First-principles data

SiPN3 (P2_1) | r2SCAN | shear modulus of elasticity: 117 GPa | E-modulus: 277 GPa | Poisson's ratio ν: 0.19 | crystal density: 3.00 g/cc | bulk modulus B: 144 GPa | universal elastic anisotropy index: 0.57
ScCo3Si2 (P6/mmm) | r2SCAN | shear modulus of elasticity: 129 GPa | E-modulus: 317 GPa | Poisson's ratio ν: 0.23 | crystal density: 6.12 g/cc | bulk modulus B: 192 GPa | universal elastic anisotropy index: 0.08
Sr5O(AsO4)3 (P63/m) | r2SCAN | shear modulus of elasticity: 33.9 GPa | E-modulus: 88.3 GPa | Poisson's ratio ν: 0.30 | crystal density: 4.45 g/cc | bulk modulus B: 73.3 GPa | universal elastic anisotropy index: 0.13
La6P2SeS3 (C2/m) | r2SCAN+rVV10 | shear modulus of elasticity: 45.4 GPa | E-modulus: 115 GPa | Poisson's ratio ν: 0.27 | crystal density: 5.59 g/cc | bulk modulus B: 81.8 GPa | universal elastic anisotropy index: 1.5
Y3BiO7 (Cmcm) | r2SCAN | shear modulus of elasticity: 82.9 GPa | E-modulus: 212 GPa | Poisson's ratio ν: 0.28 | crystal density: 6.42 g/cc | bulk modulus B: 157 GPa | universal elastic anisotropy index: 0.04
SrAs2S4 (P1) | r2SCAN+rVV10 | shear modulus of elasticity: 9.8 GPa | E-modulus: 26.1 GPa | Poisson's ratio ν: 0.33 | crystal density: 3.41 g/cc | bulk modulus B: 24.5 GPa | universal elastic anisotropy index: 5.4
Ti4SnN2Se (P-6m2) | r2SCAN | shear modulus of elasticity: 96.8 GPa | E-modulus: 241 GPa | Poisson's ratio ν: 0.25 | crystal density: 6.26 g/cc | bulk modulus B: 159 GPa | universal elastic anisotropy index: 0.02
Ca2IrCuAl (Imm2) | r2SCAN | shear modulus of elasticity: 34.7 GPa | E-modulus: 89.8 GPa | Poisson's ratio ν: 0.29 | crystal density: 5.83 g/cc | bulk modulus B: 71.3 GPa | universal elastic anisotropy index: 0.25